formula, space group, case, method, remark, result
"hydroxylated m-HfO2(-111) surface with terminal OH, bridging OH and H2O coverages of 2.3, 2.3 and 2.3 nm⁻²", -, "C atom (in C2H6In; bonded to 3 H and In; one of 2 alike) of the adsorbed product of the step O-H* + InMe3 → O-InMe2* + CH4, surface coverage 0.76 nm⁻²", r²SCAN ΔSCF on r²SCAN+rVV10 geometries, not checked against measurements; the product may have lower forms, shift in carbon 1s binding energy from that of carbon bonded to 3 H and In in trimethylindium vapour -0.60 eV; initial-state part of the C 1s shift relative to C bonded to 3 H and In in gaseous InMe3 0.25 eV; ΔBE_FS(C 1s) vs. C bonded to 3 H and In in gas-phase In(CH3)3 -0.85 eV
(101) surface of α-cristobalite SiO2 with a single-silanol density of 4.9 nm⁻², -, "C atom (in CH3Cl3W; bonded to 3 H and W) of the adsorbed product of the step O-WCl4* + AlMe3 → O-WMeCl3* + AlMe2Cl (earlier: WCl5 binds at O-H and loses Cl as HCl), surface coverage 0.61 nm⁻²", r²SCAN ΔSCF on r²SCAN+rVV10 geometries, not checked against measurements; the product may have lower forms, "C 1s photoelectron binding-energy shift ΔEb, taking C bonded to 3 H and Al in gaseous (CH3)3Al as zero 0.07 eV; initial-state C 1s CLS (ref.: C bonded to 3 H and Al in gas-phase TMA, AlMe3) 1.19 eV; screening (final-state) component of the C 1s XPS shift relative to C bonded to 3 H and Al in free Al(CH3)3 molecules -1.12 eV"
"Si3N4 (amorphous, 4.3 NH2 + 4.3 NH per nm²)", -, "C atom (in C11H20O2; bonded to O and 2 C, and to N of the surface) of reacted 2,2,6,6-tetramethyl-3,5-heptanedione (enol) (inserted into a surface Si-N bond), surface coverage 0.43 nm⁻²", HSE06 ΔSCF on r²SCAN+rVV10 geometries, "not checked against measurements; one small patch, and a learned potential made the glass; the surface is metastable, as it has a lower form; other products may be lower", "core-level C 1s binding-energy shift (relative to C bonded to O and 2 C in gaseous Hthd, 1.25, 1.43 and 1.53 Å from its heavy neighbours) -1.22 eV"
β-Ga2O3 (010) surface without adsorbates, -, "C atom (bonded to 3 F and C; C-F 1.32 to 1.41 Å, C-C 1.50 Å) of intact adsorbed hexafluoroacetylacetone (enol), surface coverage 0.73 nm⁻²", PBEsol ΔSCF on r²SCAN+rVV10 geometries, "not checked against measurements; the surface is metastable, as it has a lower form; at best metastable, as a reacted form is lower; a bond of the surface opens; less sure, as electrons probably drifted into a level that the hole pulls down", "C 1s XPS chemical shift vs. gas-phase Hhfac (reference C bound to 3 F and C, heavy-neighbor distances 1.34, 1.34, 1.34 and 1.52 Å) -0.57 eV"
hydroxylated (0001) surface of wurtzite ZnO with 5.6 bridging OH groups per nm², -, "C atom (in CH3Zn; bonded to 3 H and Zn) of the adsorbed product of the step O-H* + ZnMe2 → O-ZnMe* + CH4, surface coverage 0.92 nm⁻²", HSE06 ΔSCF on r²SCAN+rVV10 geometries, not checked against measurements; the slab has an unscreened polarization field; the product may have lower forms, core-level C 1s binding-energy shift (relative to C bonded to 3 H and Zn in gaseous ZnMe2) -2.41 eV
SiO2/4H-SiC stack with (0001) and (000-1) interfaces (model 4), -, C atom (bonded to 1 C at 1.52 Å and 3 Si at 1.96 to 2.01 Å; 1.6 Å from the defect's centre; 1.3 Å into the 4H-SiC from the interface at the Si face (0001) of 4H-SiC) at a regular C-C bond with added F (charge +1; 0.2 Å into the 4H-SiC from the interface at the Si face (0001) of 4H-SiC) in a stack, PBEsol ΔSCF on HSE06 geometries, "atoms' shifts narrowly missed their lab check; one small model of the interface; the passivant doesn't stay bonded at the defect; a bond of the stack has broken; the named bond stays whole, and another breaks", C 1s BE shift vs. the same atom without the defect 0.86 eV; initial-state component of the C 1s CLS vs. the same atom in the defect-free cell 1.00 eV; core-hole screening contribution to the C 1s shift with respect to the same atom in the absence of the defect -0.14 eV
alpha-aluminum oxide, -, "Hf_Al-C_Al, charge +2, atom: C with 3 O at 1.30 Å, part of the defect", HSE06 ΔSCF on r²SCAN geometries, such values missed their lab check, C 1s core-level binding energy shift relative to substitutional C on the Al site in charge state +1 0.28 eV
bare (110)-oriented molybdenum surface, -, "C atom (in C5H5; bonded to H and 2 C, and to 2 Mo of the surface; one of 4 alike) of the adsorbed product of the step CoCp2 → Co(C5H5)* + C5H5*, surface coverage 0.89 nm⁻²", RPBE ΔSCF on r²SCAN+rVV10 geometries, not checked against measurements; the product may have lower forms, XPS chemical shift of C 1s vs. C bonded to 4 H in CH4(g) (adsorbate-free surface work function added) -2.10 eV
bare (110)-oriented tantalum surface, -, "C atom (in C2H5Zn; bonded to 2 H, C and Zn) of reacted ZnEt2 (split into C2H5Zn (on Ta) and C2H5 (on Ta)), surface coverage 0.81 nm⁻²", PBEsol ΔSCF on r²SCAN+rVV10 geometries, "not checked against measurements; other products may be lower; a charge-transfer final state, so the main line may lie higher", "core-level C 1s binding-energy shift (relative to C bonded to 2 H, C and Zn in gaseous ZnEt2, after adding the adsorbate-free surface's work function) -1.46 eV"
bare (100)-oriented copper surface, -, "C atom (in C5MoO5; bonded to O and Mo) of reacted Mo(CO)6 (split into C5MoO5 (on Cu) and CO (on Cu)), surface coverage 0.99 nm⁻²", RPBE ΔSCF on r²SCAN+rVV10 geometries, "not checked against measurements; other products may be lower; a charge-transfer final state, so the main line may lie higher", C 1s core-level shift (work function of the adsorbate-free surface added) with respect to C bound to O and Mo in gaseous molybdenum hexacarbonyl -2.69 eV
"Ge(100)-p(2×2) (clean, buckled dimers)", -, "C atom (bonded to 2 O and C) of intact adsorbed EtCOOH, surface coverage 0.78 nm⁻²", PBEsol ΔSCF on r²SCAN+rVV10 geometries, "not checked against measurements; less sure, as electrons probably drifted into a level that the hole pulls down", ΔBE(C 1s) relative to the C bonded to 2 O and C in gaseous propanoic acid -1.93 eV
bare Au(111), -, "C atom (in C3H9Si; bonded to 3 H and Si; one of 3 alike) of the adsorbed product of the step SiMe3(NMe2) → SiMe3* + NMe2*, coverage 0.86 per nm²", PBEsol ΔSCF on r²SCAN+rVV10 geometries, not checked against measurements; the real surface's full reconstruction is left out; the product may have lower forms, "core-level C 1s binding-energy shift (relative to C bonded to 3 H and Si in gaseous SiMe3(NMe2), after adding the adsorbate-free surface's work function) -0.89 eV"
OH-terminated bixbyite Y2O3(111) with a bridging OH density of 3.1 nm⁻², -, "C atom (in C2H5Zn; bonded to 2 H, C and Zn) of the adsorbed product of the step O-H* + ZnEt2 → O-ZnEt* + C2H6, surface coverage 0.52 nm⁻²", r²SCAN ΔSCF on r²SCAN+rVV10 geometries, not checked against measurements; the product may have lower forms, "C 1s BE shift from C bonded to 2 H, C and Zn in gaseous ZnEt2 -1.42 eV; C 1s core-level binding energy shift, initial-state term, relative to C bonded to 2 H, C and Zn in diethylzinc vapor -0.45 eV; final-state (screening) part of the C 1s shift (relative to C bonded to 2 H, C and Zn in gaseous ZnEt2) -0.97 eV"
amorphous Ta2O5 with a surface OH density of 4.7 nm⁻², -, "C atom (in C2H6AlO; bonded to 2 H, C and Al) of the adsorbed product of the step O-AlEt2* + H2O → O-AlEt(OH)* + C2H6 (earlier: AlEt3 monomer binds at O-H and loses Et as C2H6), surface coverage 0.79 nm⁻²", r²SCAN ΔSCF on r²SCAN+rVV10 geometries, "not checked against measurements; one small patch, and a learned potential made the glass; the surface is metastable, as it has a lower form; the product may have lower forms", "C 1s binding energy shift relative to C bonded to 2 H, C and Al in gas-phase triethylaluminum -1.73 eV; initial-state contribution to the C 1s core-level shift relative to C bonded to 2 H, C and Al in gaseous AlEt3 -0.95 eV; final-state part of the C 1s CLS vs. C bonded to 2 H, C and Al in gas-phase triethylaluminum -0.78 eV"
bare (0001)-oriented ruthenium surface, -, "C atom (bonded to H and 2 C, and to Ru of the surface; one of 4 alike) of intact adsorbed NiCp2, surface coverage 0.99 nm⁻²", PBEsol ΔSCF on r²SCAN+rVV10 geometries, "not checked against measurements; partly dissociated, with a bond stretched by over 18%", XPS chemical shift of C 1s vs. C bonded to 4 H in CH4(g) (adsorbate-free surface work function added) -1.66 eV
0.25 ML O(fcc)/Ir(111)-(2×2), -, "C atom (bonded to 3 H and N; one of 6 alike) of intact adsorbed SiH(NMe2)3, surface coverage 0.98 nm⁻²", r²SCAN ΔSCF on r²SCAN+rVV10 geometries, "not checked against measurements; at best metastable, as a reacted form is lower", ΔBE(C 1s) vs. C bonded to 3 H and N in SiH(NMe2)3(g) (adsorbate-free surface work function added) -0.23 eV
"hydroxylated rutile SnO2(110), with 4.7 terminal OH and 4.7 bridging OH per nm²", -, "C atom (in C2H5Ga; bonded to 3 H and C) of the adsorbed product of the step O-H* + O-GaEt2* → (O)2GaEt* + C2H6 (earlier: GaEt3 binds at O-H and loses Et as C2H6), coverage 0.78 per nm²", HSE06 ΔSCF on r²SCAN+rVV10 geometries, not checked against measurements; the product may have lower forms, BE(C 1s) − BE(C 1s of C bonded to 3 H and C in gaseous GaEt3) -0.74 eV
bare (0001)-oriented cobalt surface, -, "C atom (bonded to H, 2 C and Mo; C-C 1.40 to 1.42 Å, C-Mo 2.35 Å; one of 6 alike) of intact adsorbed Mo(C6H6)2, surface coverage 1.19 nm⁻²", PBEsol ΔSCF on r²SCAN+rVV10 geometries, "not checked against measurements; partly dissociated, with a bond stretched by over 18%", "core-level C 1s binding-energy shift (relative to C bonded to H, 2 C and Mo in gaseous Mo(C6H6)2, after adding the adsorbate-free surface's work function) -0.25 eV"
bare AlN(10-10), -, "C atom (bonded to 3 H and N; one of 2 alike) of intact adsorbed SiH3(NMe2), coverage 1.08 per nm²", r²SCAN ΔSCF on r²SCAN+rVV10 geometries, "not checked against measurements; at best metastable, as a reacted form is lower", core-level C 1s binding-energy shift (relative to C bonded to 3 H and N in gaseous SiH3(NMe2)) -1.22 eV; initial-state part of the C 1s shift (relative to C bonded to 3 H and N in gaseous SiH3(NMe2)) 0.21 eV; final-state (screening) part of the C 1s shift (relative to C bonded to 3 H and N in gaseous SiH3(NMe2)) -1.43 eV
zinc-blende aluminum arsenide, -, "H_i-C_As, charge -2, atom: C with 4 Al at 1.97 to 2.02 Å, part of the defect", PBEsol ΔSCF on r²SCAN geometries, such values missed their lab check; one k-point can split like atoms by about 0.3 eV, C 1s core-level binding energy shift relative to substitutional C on the As site in charge state -1 -0.70 eV
(2×1)-reconstructed Si(100) surface with each dimer atom capped by one Cl, -, "C atom (in C2H2; bonded to H and C, and to Si of the surface) of reacted C2H2 (turned into C2H2Cl (with Cl from the slab, on Si)), surface coverage 0.85 nm⁻²", HSE06 ΔSCF on r²SCAN+rVV10 geometries, not checked against measurements; other products may be lower, C 1s binding energy shift relative to the C atom bonded to H and C in gas-phase C2H2 -2.16 eV
bare (110)-oriented tungsten surface, -, "C atom (bonded to H, 2 C and Ru; one of 5 alike) of intact adsorbed RuCpEt(CO)2, surface coverage 0.88 nm⁻²", r²SCAN ΔSCF on r²SCAN+rVV10 geometries, "not checked against measurements; a charge-transfer final state, so the main line may lie higher", "core-level C 1s binding-energy shift (relative to C bonded to H, 2 C and Ru in gaseous RuCpEt(CO)2, after adding the adsorbate-free surface's work function) -0.94 eV; final-state (screening) part of the C 1s shift (relative to C bonded to H, 2 C and Ru in gaseous RuCpEt(CO)2, after adding the adsorbate-free surface's work function) -1.98 eV"
hydroxyl-covered anatase TiO2(001) with a terminal OH density of 4.7 × 10¹⁴ cm⁻², -, "C atom (in C4H10AlO; bonded to H, O and 2 C) of the adsorbed product of the step O-H* + AlMe2(OiPr) → O-AlMe(OiPr)* + CH4, surface coverage 0.78 nm⁻²", r²SCAN ΔSCF on r²SCAN+rVV10 geometries, not checked against measurements; the real surface's full reconstruction is left out; the product may have lower forms, "ΔEB(C 1s) relative to C bound to H, O and 2 C in the free Me2Al(OiPr) molecule -0.24 eV; initial-state part of the C 1s shift (relative to C bonded to H, O and 2 C in gaseous AlMe2(OiPr)) 0.72 eV; final-state relaxation contribution to the C 1s core-level shift, referenced to C bonded to H, O and 2 C in the free AlMe2(OiPr) molecule -0.96 eV"
clean (10-10) surface of GaN, -, "C atom (bonded to 3 H and N; one of 8 alike) of intact adsorbed Sn(NMe2)4, surface coverage 1.01 nm⁻²", PBEsol ΔSCF on r²SCAN+rVV10 geometries, not checked against measurements, C 1s binding energy shift with respect to C bound to 3 H and one N in gas-phase TDMASn -0.13 eV
4H-silicon carbide, P6_3mc, "Ga_Si-Ga_Si, 4H polytype, charge 0, on the Si site with 4 C at 1.89 to 1.90 Å, atom: C with 3 Si at 1.85 to 1.86 Å and 1 Ga at 1.98 Å, 2.0 Å from the defect", HSE06 ΔSCF on r²SCAN geometries, such values missed their lab check; the ground state's spin is unsure, C 1s core-level shift relative to the same site in the perfect crystal -0.48 eV; C 1s XPS chemical shift vs. the mean of all carbon sites in the defect-free crystal -0.50 eV
"bare Si0.5Ge0.5(100), with buckled dimers (p(2×2))", -, "C atom (in C8H13Pt; bonded to 3 H and Pt; C-Pt 2.06 Å) of reacted Pt(MeCp)Me3 (split into C8H13Pt (on Ge and Si) and CH3 (on Si)), coverage 0.82 per nm²", HSE06 ΔSCF on r²SCAN+rVV10 geometries, not checked against measurements; one random arrangement of the alloy; other products may be lower, core-level C 1s binding-energy shift (relative to C bonded to 3 H and Pt in gaseous Pt(MeCp)Me3) -0.18 eV
clean bixbyite In2O3(111) surface, -, "C atom (bonded to 2 H, O and C) of intact adsorbed EtOH, surface coverage 0.56 nm⁻²", r²SCAN ΔSCF on r²SCAN+rVV10 geometries, not checked against measurements, "ΔEB(C 1s) relative to gas-phase ethanol (C bonded to 2 H, O and C) -0.24 eV; initial-state part of the C 1s shift (relative to C bonded to 2 H, O and C in gaseous EtOH) 1.05 eV; final-state (screening) part of the C 1s shift (relative to C bonded to 2 H, O and C in gaseous EtOH) -1.29 eV"
bare m-ZrO2(001) surface, -, "C atom (in C2H5O; bonded to 3 H and C) of reacted EtOH (split into C2H5O (on Zr) and H (on O)), surface coverage 0.93 nm⁻²", PBEsol ΔSCF on r²SCAN+rVV10 geometries, "not checked against measurements; the surface is metastable, as it has a lower form; other products may be lower", ΔEB(C 1s) vs. CH3CH2OH(g) (C atom bonded to 3 H atoms and to C) -0.71 eV